Simulation summary

r2SCAN + spin-orbit coupling run on TiNiGe in Pnma, r2SCAN structure, axes b < a < c finished: specific Sharvin conductance, (001) plane = 0.0560 ×10¹⁵ S/m², specific Sharvin conductance, (100) plane = 0.0429 ×10¹⁵ S/m², specific Sharvin conductance, (010) plane = 0.0765 ×10¹⁵ S/m², specific Sharvin conductance, (110) plane = 0.0715 ×10¹⁵ S/m², specific Sharvin conductance, (101) plane = 0.0509 ×10¹⁵ S/m², specific Sharvin conductance, (011) plane = 0.0734 ×10¹⁵ S/m²
RPBE//rev-vdW-DF2 run on the reaction Co(acac)3(g) + 3/2 SiH3Cl(g) → CoSi(s) + 9/4 CH3CHCHC(CH3)O(g) + 1/2 SiHCl3(g) + 15/4 CO(g) + 7/2 H2(g), acac: acetylacetonate (remark: this method missed its lab check, putting depositions too far uphill) finished: ΔE_elec of reaction = 3.31 eV, Gibbs reaction energy at 200 °C, all gases at 1 bar each = -2.94 eV, Gibbs reaction energy at 300 °C, all gases at 1 bar each = -4.08 eV, Gibbs reaction energy at 400 °C, all gases at 1 bar each = -5.22 eV
RPBE + dilute-defect thermodynamics run on TiSi₂ (titanium silicide) in Fddd, No. 70, 0.2 at.% excess Si, with a the shortest axis and c the longest (remark: the same calculation in r2SCAN missed its lab check on diffusion in compounds; a lower path may exist) finished: Q_eff for a-axis diffusion via divacancies at 300 °C, E_f + Em = 4.68 eV
LAK on r2SCAN geometries run on amorphous Ga-Zn-O with Ga:Zn = 1:2, O atom (bonded to 2 Ga and 2 Zn; 3.55 Å from the defect) at an O vacancy holding one H (charge +1; as H on metal; the missing O was bonded to 1 Ga and 3 Zn; nearest metals Ga at 1.8 Å, Zn at 1.9 Å, Zn at 2.4 Å, Zn at 3.0 Å and Zn at 3.2 Å) (remark: such values missed their lab check; a learned potential made the glass) finished: ¹⁷O NMR quadrupolar coupling parameter C_Q = 3.52 MHz